{"compound": "CuAlSe2(110) deposited on RbLaS2(10-11)", "method": "r²SCAN+rVV10 with HSE06 band edges", "valence-band edge of CuAlSe2 above that of RbLaS2 [eV]": 0.527, "conduction-band edge of CuAlSe2 above that of RbLaS2 [eV]": -0.591}